Simulation summary

Task: estimate the r2SCAN result for C15 PuAl2 (remark: not the ground state; doubtful).
Answer: frequency of the lowest Γ-point optical mode (negative values denote imaginary frequencies) 79.88 1/cm

Q: What does SCAN give for trigonal PtSSe (P3m1, No. 156) (at p = 1.5 GPa)?
A: The DOS within ~0.4 eV of E_F is 0.184 states/eV per atom.